Calculated properties

[LDA] Ag-Cu-Sn compound Ag3Cu3Sn2 (space group Pmm2, no. 25), -1.5% biaxial strain in the (001) plane: density of states within about 0.2 eV of the Fermi level = 0.278 states/eV per atom, energy relative to the unstrained cell = 1.755 meV/atom, mean in-plane stress, positive in tension = -1.121 GPa